DFT results

HISS predicts that a Si3≡C• dangling bond near the Al2O3/4H-SiC(0001) interface (1.0 Å into the 4H-SiC from interface 2, the C face, (000-1), of 4H-SiC against Al2O3, total charge 0, reaction: C-H → bare C + H in a nearby bond) (remark: one path at one site in one model; the bonds that change differ from those named; the same calculation in HSE06 missed its lab check) has a forward energy barrier of 3.30 eV. one-shot HSE06 on r2SCAN+rVV10 orbitals and geometries gives a vacuum-separated Hf0.5Zr0.5O2 (001) slab containing 12 cation planes and constructed from the non-centrosymmetric orthorhombic structure (space group Pca2_1) (polarization along c, alternating Hf and Zr planes, 1×2 supercell, 1 O²⁻ moved from the negative to the positive surface per 53 Å² cell) (remark: not checked against measurements; rough, as the bare film leaves this phase) an energy of the modified slab minus that of the bare slab, per pair of charges added to the faces of 1.977 eV. RPBE + harmonic transition-state theory on rescaled rev-vdW-DF2 geometries and vibrations gives H out-diffusion at the W(110) surface (neglecting tunneling effects, 1.8 hydrogen atoms per square nanometer, reaching the best surface site from the best buried site no deeper than 2.15 Å) a log₁₀[k(200 °C)/s⁻¹] of 12.9, a log₁₀[k(300 °C)/s⁻¹] of 13.0 and a log₁₀[k(400 °C)/s⁻¹] of 13.1. r2SCAN gives an O atom (bonded to 1 In, 1 Ga and 2 Zn; 3.27 Å from the defect) at interstitial H (charge -1; as a hydroxyl; nearest metals Ga at 2.5 Å, In at 2.6 Å, In at 2.8 Å, In at 2.8 Å and In at 3.1 Å) in low-density non-crystalline InGaZnO4 (mass density 5.24 g/cm³) (remark: such values missed their lab check; a learned potential made the glass; metals trap two of the electrons, and in HSE06 such forms are almost never as stable as charge +1) a ¹⁷O quadrupolar coupling constant C_Q of -2.16 MHz and an EFG tensor asymmetry of 0.67.